Calculated properties

## Tl₃(BH₄)Br₂ in Imm2, no. 44
r²SCAN+rVV10 results
ρ_calc: 5.98 g/cm^3
decomposition energy ΔE_d (compound minus competing phases): 21 meV/atom
energy of cohesion: 2.98 eV/atom